Simulation summary

formula & space group & method & remark & directionally averaged hole effective mass (harmonic mean) [m₀] \\
\hline
trigonal InSnGaF$_6$ & P3, No. 143 & r²SCAN+rVV10 & doubtful & 3.845 \\
MoWO6 & Cmm2 & r²SCAN+rVV10 & doubtful & 1.659 \\